Simulation summary

## triclinic (C<sub>6</sub>H<sub>6</sub>O<sub>2</sub>)(C<sub>10</sub>H<sub>2</sub>N<sub>4</sub>) (space group P-1, No. 2)
r2SCAN+rVV10 results
electron effective mass m<sub>n</sub>* (density of states): 2.2 m₀
conduction band effective density of states N<sub>c</sub> at 300 K: 8.1e+19 cm^-3
gap to the next-higher conduction band: 0.86 eV
m<sub>h</sub>*: 4.5 m₀
DOS effective mass m*<sub>DOS</sub> (holes): 6.9 m₀
effective density of states in the valence band at 300 K: 4.6e+20 cm^-3

## orthorhombic Cs<sub>2</sub>AgP (space group Cmcm, No. 63)
r2SCAN+rVV10 results
electron effective mass m<sub>n</sub>* (density of states): 0.70 m₀
conduction band effective density of states N<sub>c</sub> at 300 K: 1.5e+19 cm^-3
gap to the next-higher conduction band: 0.57 eV
m<sub>h</sub>*: 1.5 m₀
DOS effective mass m*<sub>DOS</sub> (holes): 1.5 m₀
effective density of states in the valence band at 300 K: 4.4e+19 cm^-3